Calculated properties

AgCu2GaO4 (No. 121)
functional: PBEsol
aggregate shear-wave velocity V_S: 1.995 km/s
elastic Debye temperature θ_D: 297.8 K

Co4Hf3Zn (No. 166)
functional: PBEsol
aggregate shear-wave velocity V_S: 2.335 km/s
elastic Debye temperature θ_D: 322.2 K